r2SCAN+rVV10 run on HfNBr on SnSe2 finished: adhesion energy = 13.0 meV/Å^2, interlayer separation = 3.57 Å, interface dipole = -0.0560 eV
r2SCAN+rVV10 run on LaOCl on MoTe2 finished: adhesion energy = 12.9 meV/Å^2, interlayer separation = 3.59 Å, interface dipole = -0.0850 eV
r2SCAN+rVV10 run on ScOBr/MoO₃ vdW heterojunction finished: adhesion energy = 7.25 meV/Å^2, interlayer separation = 3.02 Å, interface dipole = -0.00177 eV
r2SCAN+rVV10 run on MgCl2 on WTe2 finished: adhesion energy = 11.6 meV/Å^2, interlayer separation = 3.74 Å, interface dipole = -0.103 eV
r2SCAN+rVV10 run on Bi₂Te₃/CdI₂ vdW heterojunction finished: adhesion energy = 10.9 meV/Å^2, interlayer separation = 3.74 Å, interface dipole = 0.0732 eV
r2SCAN+rVV10 run on HfNCl on In2Se3-tet finished: adhesion energy = 11.9 meV/Å^2, interlayer separation = 3.44 Å, interface dipole = -0.0710 eV
r2SCAN+rVV10 run on Mo₀.₂₅W₀.₇₅Te₂/PtS₂ vdW heterojunction finished: adhesion energy = 16.0 meV/Å^2, interlayer separation = 3.60 Å, interface dipole = -0.165 eV
r2SCAN+rVV10 run on MgPSe₃/SnS vdW heterojunction finished: adhesion energy = 14.5 meV/Å^2, interlayer separation = 3.56 Å, interface dipole = -0.0747 eV
r2SCAN+rVV10 run on CaI₂/HfSSe vdW heterojunction finished: adhesion energy = 10.0 meV/Å^2, interlayer separation = 3.66 Å, interface dipole = -0.0839 eV
r2SCAN+rVV10 run on PdS₂/MoSeTe vdW heterojunction finished: adhesion energy = 16.9 meV/Å^2, interlayer separation = 3.50 Å, interface dipole = 0.0668 eV
r2SCAN+rVV10 run on ZrSe₃/WS₂ vdW heterojunction finished: adhesion energy = 17.1 meV/Å^2, interlayer separation = 3.47 Å, interface dipole = -0.0726 eV
r2SCAN+rVV10 run on PdSe₂/MoSe₂ vdW heterojunction finished: adhesion energy = 16.1 meV/Å^2, interlayer separation = 3.35 Å, interface dipole = 0.0290 eV
r2SCAN+rVV10 run on In2Se3-tet/Bi₂Te₂S vdW heterojunction finished: adhesion energy = 13.1 meV/Å^2, interlayer separation = 3.51 Å, interface dipole = 0.0312 eV
r2SCAN+rVV10 run on TiNBr/InSe vdW heterojunction finished: adhesion energy = 10.6 meV/Å^2, interlayer separation = 3.54 Å, interface dipole = -0.0208 eV
r2SCAN+rVV10 run on SnS/Mo₀.₇₅W₀.₂₅Se₂ vdW heterojunction finished: adhesion energy = 19.4 meV/Å^2, interlayer separation = 3.38 Å, interface dipole = -0.0679 eV
r2SCAN+rVV10 run on CdBr2 on arsenene finished: adhesion energy = 10.1 meV/Å^2, interlayer separation = 3.62 Å, interface dipole = -0.0670 eV
r2SCAN+rVV10 run on PdSe₂/SnS vdW heterojunction finished: adhesion energy = 18.7 meV/Å^2, interlayer separation = 3.15 Å, interface dipole = 0.192 eV
r2SCAN+rVV10 run on HfSeS/HfS₂ vdW heterojunction finished: adhesion energy = 13.7 meV/Å^2, interlayer separation = 3.32 Å, interface dipole = -0.00635 eV
r2SCAN+rVV10 run on Sb₂Te₂Se/WS₂ vdW heterojunction finished: adhesion energy = 15.9 meV/Å^2, interlayer separation = 3.53 Å, interface dipole = -0.0353 eV
r2SCAN+rVV10 run on SnS₂/In2Se3-tet vdW heterojunction finished: adhesion energy = 11.9 meV/Å^2, interlayer separation = 3.51 Å, interface dipole = 0.0307 eV
r2SCAN+rVV10 run on MoTe₂/HfNCl vdW heterojunction finished: adhesion energy = 14.3 meV/Å^2, interlayer separation = 3.63 Å, interface dipole = 0.110 eV
r2SCAN+rVV10 run on Bi₂Se₃/HfSSe vdW heterojunction finished: adhesion energy = 13.7 meV/Å^2, interlayer separation = 3.43 Å, interface dipole = -0.0265 eV
r2SCAN+rVV10 run on ZrSe₃/MoO₃ vdW heterojunction (remark: unreliable, as it has next to no gap) finished: adhesion energy = 11.7 meV/Å^2, interlayer separation = 3.03 Å
r2SCAN+rVV10 run on YOI on BiTeBr finished: adhesion energy = 9.79 meV/Å^2, interlayer separation = 3.64 Å, interface dipole = -0.0215 eV